Simulation summary

1. Sc2SbAsS6 in Pm: LDA (remark: doubtful: it includes the strain energy of another functional's geometry) mixing energy relative to ScSbS3 and ScAsS3 in the P21/m structure 6.226 meV per atom